DFT results

r2SCAN predicts that F on O's site in a stack of amorphous HfO2 between TiN(001) electrodes (8.5 Å from the electrode's outer plane at interface 1, in the amorphous HfO2, at a site bonded to 3 Hf, 8.6×10¹³ per cm²) (remark: one site in one model; not checked against measurements) has a formation energy at the electrode's Fermi level (against F2 molecules and O2 molecules) of 0.60 eV. HSE06 predicts that substitutional La_Zr in the a-ZrO2-based stack between TiN(001) electrodes, O excess 5.2 nm⁻² (8.9 Å from the electrode's outer plane at interface 1, in the amorphous ZrO2, at a site bonded to 6 O, 8.6×10¹³ per cm²) (remark: one site in one model; includes a wider rearrangement of the stack; a hybrid's energy for a metal is a doubtful reference; not checked against measurements) has a formation energy at the electrode's Fermi level (against double hcp La and hcp Zr) of 0.43 eV. PBEsol predicts that interstitial F in a stack of amorphous SiO2 between Ru(0001) electrodes with 1.1 more O per nm² (3.5 Å inside the electrode from interface 2, 10.5×10¹³ per cm²) (remark: one site in one model; not checked against measurements) has a formation energy at the electrode's Fermi level (against F2 molecules) of 2.80 eV. HSE06 gives O on N's site in a stack of amorphous HfO2 between TaN(001) electrodes (in the electrode's outer plane at interface 1, at a site bonded to 1 Hf + 5 Ta, 8.0×10¹³ per cm²) (remark: one site in one model; not checked against measurements) a formation energy at the electrode's Fermi level (against O2 molecules and N2 molecules) of -0.88 eV. PBEsol gives H_O in a-Al2O3 between molybdenum electrodes with (110) surfaces (0.9 Å from the electrode's outer plane at interface 1, at a site bonded to 1 Al + 3 Mo, 8.9×10¹³ per cm²) (remark: one site in one model; the defect moves or rebonds away from this site; includes a wider rearrangement of the stack; not checked against measurements) a formation energy at the electrode's Fermi level (against H2 molecules and O2 molecules) of 3.20 eV. PBEsol gives substitutional H on the O site in the Ti3AlC(001)/m-HfO2(001)/Ti3AlC(001) metal–insulator–metal stack (1.6 Å from the electrode's outer plane at interface 1, at a site bonded to 2 Hf + 1 Ti, 7.5×10¹³ per cm²) (remark: one site in one model; not checked against measurements) a formation energy at the electrode's Fermi level (against H2 molecules and O2 molecules) of 4.43 eV. PBEsol gives interstitial O in a stack of amorphous HfO2 and amorphous SiO2 between TiN(001) electrodes with 1.7 more O per nm² (2.0 Å from the electrode's outer plane at interface 2 (with the amorphous SiO2), 8.6×10¹³ per cm²) (remark: one site in one model; not checked against measurements) a formation energy at the electrode's Fermi level (against O2 molecules) of -2.19 eV. LAK predicts that a Mo(110)/monoclinic HfO2(010)/Mo(110) heterostructure with 5.6 added O atoms per nm² and La replacing one Hf atom (10.6 Å from the electrode's outer plane at interface 2, in the monoclinic HfO2, at a site bonded to 7 O, 9.4×10¹³ per cm²) (remark: one site in one model; not checked against measurements) has a formation energy at the electrode's Fermi level (against double hcp La and hcp Hf) of 1.66 eV. LAK gives an O vacancy in an orthorhombic-phase Hf0.5Zr0.5O2 stack with TiN(111) top and bottom electrodes and an additional 5.6 O atoms/nm² (8.9 Å from the electrode's outer plane at interface 1, in the orthorhombic Hf0.5Zr0.5O2, at a site bonded to 2 Hf + 2 Zr, 6.3×10¹³ per cm²) (remark: one site in one model; not checked against measurements) a formation energy at the electrode's Fermi level (against O2 molecules) of 6.26 eV, a scavenging energy to move this site's O into the electrode (negative if favourable) (between the electrode's inner atoms) of 7.73 eV, a scavenging energy to move this site's O into the electrode (negative if favourable) (in a vacancy of N that the electrode already has) of 1.42 eV and an energy to move this site's O to the nearer interface (negative if favourable) of 1.72 eV. HSE06 gives H replacing O in the Pt(111)/m-HfO2(010)/Pt(111) MIM stack (1.7 Å from the electrode's outer plane at interface 1, at a site bonded to 2 Hf + 1 Pt, 9.4×10¹³ per cm²) (remark: one site in one model; run without spin; not checked against measurements) a formation energy at the electrode's Fermi level (against H2 molecules and O2 molecules) of 1.90 eV. r2SCAN gives substitutional Cl_O in the O-enriched (+5.6 O/nm²) W(110)/m-HfO2(010)/W(110) junction (2.1 Å from the electrode's outer plane at interface 1, at a site bonded to 2 Hf + 2 W, 9.4×10¹³ per cm²) (remark: one site in one model; the defect moves or rebonds away from this site; includes another atom's leaving its site; includes a wider rearrangement of the stack; not checked against measurements) a formation energy at the electrode's Fermi level (against Cl2 molecules and O2 molecules) of 3.92 eV. LAK gives an O vacancy in an Mo(110)/amorphous SiO2/Mo(110) stack with 1.8 more O per nm² (3.6 Å from the electrode's outer plane at interface 2, in the amorphous SiO2, at a site bonded to 2 Si, 8.9×10¹³ per cm²) (remark: one site in one model; includes a wider rearrangement of the stack; not checked against measurements) a formation energy at the electrode's Fermi level (against O2 molecules) of 5.25 eV and a scavenging energy to move this site's O into the electrode (negative if favourable) (between the electrode's inner atoms) of 4.23 eV. LAK gives an O vacancy in a stack of orthorhombic Hf0.5Zr0.5O2 between W(001) electrodes with 6.0 more O per nm² (2.1 Å from the electrode's outer plane at interface 1, at a site bonded to 1 W + 2 Zr, 7.5×10¹³ per cm²) (remark: one site in one model; not checked against measurements) a formation energy at the electrode's Fermi level (against O2 molecules) of 4.74 eV, a scavenging energy to move this site's O into the electrode (negative if favourable) (between the electrode's inner atoms) of 5.04 eV and an energy to move this site's O to the nearer interface (negative if favourable) of 0.60 eV. PBEsol gives Si on Hf's site in a stack of amorphous HfO2 between Ru(0001) electrodes (3.0 Å from the electrode's outer plane at interface 1, at a site bonded to 5 O + 3 Ru, 10.5×10¹³ per cm²) (remark: one site in one model; includes another atom's leaving its site; includes a wider rearrangement of the stack; not checked against measurements) a formation energy at the electrode's Fermi level (against Si and hcp Hf) of 2.09 eV. PBEsol gives O on N's site in a stack of amorphous Ta2O5 between TiN(001) electrodes (in the electrode's outer plane at interface 1, at a site bonded to 1 Ta + 5 Ti, 8.6×10¹³ per cm²) (remark: one site in one model; not checked against measurements) a formation energy at the electrode's Fermi level (against O2 molecules and N2 molecules) of -1.66 eV. HSE06 gives F_O in a-Al2O3 between tungsten electrodes with (110) surfaces (1.9 Å from the electrode's outer plane at interface 1, at a site bonded to 1 Al + 3 W, 8.8×10¹³ per cm²) (remark: one site in one model; not checked against measurements) a formation energy at the electrode's Fermi level (against F2 molecules and O2 molecules) of 0.04 eV.